Within SevenNet-l3i5 (machine-learned potential), HfGeSe4 [I41/a] is found to have an isotropic shear modulus μ (Hill approximation) of 22.11 GPa, an E_Hill of 60.11 GPa, a C11 of 102.8 GPa, a C12 of 59.90 GPa, a C13 of 52.30 GPa and a C33 of 106.1 GPa.
Within MACE-MPA-0 (machine-learned potential), PdNi2Si6 [I4/mmm] is found to have an isotropic shear modulus μ (Hill approximation) of 29.91 GPa, an E_Hill of 84.07 GPa, a C11 of 189.3 GPa, a C12 of 116.4 GPa, a C13 of 129.3 GPa and a C33 of 211.3 GPa.
Within PET-OMat-S (machine-learned potential), MoSi2-type HfPd2 is found to have an isotropic shear modulus μ (Hill approximation) of 43.57 GPa, an E_Hill of 119.4 GPa, a C11 of 184.0 GPa, a C12 of 161.0 GPa, a C13 of 115.3 GPa and a C33 of 223.0 GPa.
Cs2SnBr4I2 [I4/mmm] (at the lattice parameters of Cs2SnCl4I2) was studied in r2SCAN meta-GGA, where its isotropic shear modulus μ (Hill approximation) equals 6.85 GPa, its E_Hill equals 18.44 GPa, its C11 equals 27.19 GPa, its C12 equals 12.83 GPa and its C13 equals 19.15 GPa.
Within PET-OMat-S (machine-learned potential), ZrNi7 [P-6m2] (at the lattice parameters of NbNi7) is found to have an isotropic shear modulus μ (Hill approximation) of 67.72 GPa, an E_Hill of 183.1 GPa, a C11 of 297.1 GPa, a C12 of 169.0 GPa, a C13 of 142.9 GPa and a C33 of 350.7 GPa.
Within PET-OMat-S (machine-learned potential), KYCoCl6 [P312] is found to have an isotropic shear modulus μ (Hill approximation) of 7.14 GPa, an E_Hill of 18.65 GPa, a C11 of 36.52 GPa, a C12 of 15.94 GPa, a C13 of 10.46 GPa and a C33 of 15.15 GPa.
KTlI2 [R-3m] was studied in N12, where its isotropic shear modulus μ (Hill approximation) equals 5.83 GPa, its E_Hill equals 15.08 GPa, its C11 equals 19.50 GPa, its C12 equals 6.93 GPa and its C13 equals 10.05 GPa.
Within MACE-MPA-0 (machine-learned potential), ZnWN2 [P63mc] is found to have an isotropic shear modulus μ (Hill approximation) of 81.17 GPa, an E_Hill of 218.8 GPa, a C11 of 403.1 GPa, a C12 of 183.7 GPa, a C13 of 121.1 GPa and a C33 of 496.6 GPa.
TiNb2Sn [P42/mmc] was studied in PET-OMat-S (machine-learned potential) (remark: doubtful: the cell is unstable against strain in DFT), where its isotropic shear modulus μ (Hill approximation) equals 25.14 GPa, its E_Hill equals 71.05 GPa, its C11 equals 190.8 GPa, its C12 equals 134.8 GPa, its C13 equals 95.64 GPa and its C33 equals 194.6 GPa.
Within SevenNet-0+D3(BJ) (machine-learned potential), SrGdF5 [P4/mmm] is found to have an isotropic shear modulus μ (Hill approximation) of 42.03 GPa, an E_Hill of 108.5 GPa, a C11 of 175.2 GPa, a C12 of 48.18 GPa, a C13 of 62.98 GPa and a C33 of 99.58 GPa.
NiWAs2 [P63/mmc] (on the lattice of NiWP2) was studied in PET-OMat-S (machine-learned potential), where its isotropic shear modulus μ (Hill approximation) equals 100.0 GPa, its E_Hill equals 269.7 GPa, its C11 equals 376.9 GPa, its C12 equals 235.2 GPa, its C13 equals 262.7 GPa and its C33 equals 403.1 GPa.
Within SevenNet-0 (machine-learned potential), Hf15Co [Cmmm] is found to have an isotropic shear modulus μ (Hill approximation) of 7.58 GPa, an E_Hill of 22.18 GPa, a νH of 0.462, a longitudinal sound velocity vl (polycrystalline) of 2.857 km s⁻¹, a speed of sound (shear waves, polycrystal) of 0.756 km s⁻¹ and a θD from elastic constants of 92.53 K.